First-principles data

Task: estimate the HSE06 result for tetragonal C1 N2 Zn1 (I-42d).
Answer: B (HSE06) 77 GPa, shear modulus calculated with the HSE06 hybrid functional 25 GPa and elastic modulus E at the HSE06 level 66 GPa

Q: What does LDA give for the (103) surface of Sc3Ag4Al4 (Immm)?
A: The work function is 3.62 eV.